Calculated properties

r²SCAN predicts that ordered Hf1.5Ti0.5InC (space group P3m1) has a ρλ product along the least favorable axis of 75.9 ×10⁻¹⁶ Ω m².
r2SCAN+rVV10 gives MnTa2Te6 (space group C2/m) a Mn 3d partial density of states at the Fermi level per eV per Mn atom of 0.17, a Ta 5d partial density of states at the Fermi level per eV per Ta atom of 0.86, a Te 5s partial density of states at the Fermi level per eV per Te atom of 0.010 and a Te 5p partial density of states at the Fermi level per eV per Te atom of 0.27.
r²SCAN gives Cu2S2SeZr (space group C2/m) a DOS effective mass md* of the conduction band of 1.1 m_e, a 300 K effective density of conduction-band states NC of 3e+19 per cm³, an E_CB2 − E_CB1 of 0.61 eV, a mh of 0.94 m_e, a m*_DOS,h of 1.4 m_e and an effective density of states in the valence band at room temperature of 4.1e+19 per cm³.
r²SCAN predicts that CaGa2PdPt (space group P4/nmm) has a ΔEf of -0.89 eV atom⁻¹.
r2SCAN+rVV10 predicts that CeCsLiS3 (space group P21/m) has an energy above the convex hull of 18 meV per atom, an E_coh of 4.48 eV atom⁻¹ and a mass density of 3.65 g cm⁻³.
r²SCAN predicts that IrRhSn2Sr (space group P4/nmm) has a Sr 4d partial density of states at the Fermi level per eV per Sr atom of 0.39, a Rh 4d partial density of states at the Fermi level per eV per Rh atom of 0.35, an Ir 5d partial density of states at the Fermi level per eV per Ir atom of 0.52, a Sn 5s partial density of states at the Fermi level per eV per Sn atom of 0.045 and a Sn 5p partial density of states at the Fermi level per eV per Sn atom of 0.40.
r²SCAN predicts that Nb2Pt6Ru (space group C2/m) has an atomic volume of 15.5 Å³/atom.
r2SCAN+rVV10 gives MnO8Os2 (space group P-1) a cohesive energy including spin-orbit coupling of 5.10 eV atom⁻¹.
r2SCAN+U gives KNpO4Rb (space group I4mm) a closest Np–O contact distance of 1.90 Å, a closest Rb–O contact distance of 2.79 Å and a closest K–O contact distance of 2.88 Å.
r2SCAN+rVV10 gives Fr2KLuCl6 (space group Fm-3m) a DOS effective mass md* of the conduction band of 0.38 m_e, a 300 K effective density of conduction-band states NC of 5.8e+18 per cm³, an E_CB2 − E_CB1 of 0.24 eV, a mh of 3.3 m_e, a m*_DOS,h of 11 m_e and an effective density of states in the valence band at room temperature of 9.6e+20 per cm³.
r²SCAN predicts that CrGa2Ir2NiTi2 (space group P-4m2) has a mass density of 11 g cm⁻³.
r²SCAN gives Ta3C (space group R-3m) an interband part of Im ε(ω) at a photon energy of 3 eV of 15 and an interband part of Im ε(ω) at a photon energy of 5 eV of 11.
r²SCAN predicts that F2HgO2Pb2 (space group C2/m) has a ΔEf of -1.58 eV atom⁻¹.
r²SCAN gives Au5Al3 (space group P4/mmm) a ρλ product along the least favorable axis of 30.0 ×10⁻¹⁶ Ω m².
r²SCAN gives RaBe2H6 (space group C2/c) an electron effective mass m* along a direction tilted 3° from the reciprocal axis a* of 0.28 m_e, an electron m* at 3° relative to the c axis of 0.77 m_e and an effective mass of electrons along the crystallographic b axis of 1.3 m_e.
r²SCAN gives AuCa3Ge3 (space group C2/m) an average net Bader charge per Ca atom of 1.38 e, an average net Bader charge per Au atom of -1.11 e and an average net Bader charge per Ge atom of -1.01 e.
r²SCAN gives LaRh5Y4 (space group P4/mmm) a ΔEf of -0.82 eV atom⁻¹.
r²SCAN gives MnPtAuZn (space group P4mm) an average volume of manganese atoms by Bader partitioning of 10.8 Å3, an average volume of platinum atoms by Bader partitioning of 19.1 Å3, an average volume of gold atoms by Bader partitioning of 19.9 Å3 and an average volume of zinc atoms by Bader partitioning of 11.0 Å3.
r2SCAN+rVV10 gives LiHCO3 (space group P-1) an electron effective mass m* (in-plane) of 2.2 m_e, a DOS effective mass md* of the conduction band of 4.9 m_e, a 300 K effective density of conduction-band states NC of 2.7e+20 per cm³, an E_CB2 − E_CB1 of 0.49 eV, a mh of 3.4 m_e and an in-plane mh* of 4.5 m_e.
r²SCAN predicts that Ag8Cu (space group Immm) has a Cu 3d partial density of states at the Fermi level per eV per Cu atom of 0.081 and an Ag 4d partial density of states at the Fermi level per eV per Ag atom of 0.038.
r²SCAN predicts that C3Ho2Mo2 (space group C2/m) has an interband part of Im ε(ω) at a photon energy of 3 eV of 13 and an interband part of Im ε(ω) at a photon energy of 5 eV of 9.1.
r²SCAN predicts that CaO6V2 (space group P-31m) has an electric field gradient (EFG) Vzz at calcium nuclei of -1.22 ×10²¹ V/m², an asymmetry parameter of the electric field gradient at Ca of 0.00, a modulus of the calcium nuclear quadrupole coupling e²Qq/h of 1.20 MHz, a highest nuclear quadrupole resonance frequency of calcium of 0.258 MHz, an electric field gradient (EFG) Vzz at vanadium nuclei of -0.72 ×10²¹ V/m² and an asymmetry parameter of the electric field gradient at V of 0.00.
r²SCAN gives FeGe2Ti6 (space group P-62m) a slope of ln(magnetic moment) vs. ln(volume) of 5.30 and a bulk modulus of 139 GPa.
r²SCAN gives CaRhSn3 (space group I4mm) an electric field gradient (EFG) Vzz at calcium nuclei of 0.60 ×10²¹ V/m², an asymmetry parameter of the electric field gradient at Ca of 0.00, a modulus of the calcium nuclear quadrupole coupling e²Qq/h of 0.588 MHz, a highest nuclear quadrupole resonance frequency of calcium of 0.126 MHz, an electric field gradient (EFG) Vzz at rhodium nuclei of -0.39 ×10²¹ V/m² and an asymmetry parameter of the electric field gradient at Rh of 0.00.